Y2PdGa (P4/mmm), (110) surface, 7.4 Å film by PET-OMat-S (machine-learned potential) → surface formation energy 0.95 J m-2
BaMgAu$_{2}$Ga (I$\bar{4}$m2, No. 119) by mBEEF → DOS within ~0.4 eV of E$_{F}$ 0.505 states/eV per atom
Mg6SiCTe2 (Fm-3m) by r2SCAN → volume per atom 21.2 A^3/atom
La2Sb (P4/nmm), neutral La vacancy (5-fold site), 24-atom cell, La-rich by HSE06 (remark: doubtful: it includes the strain energy of another functional's geometry) → E$_{f}$ 2.67 eV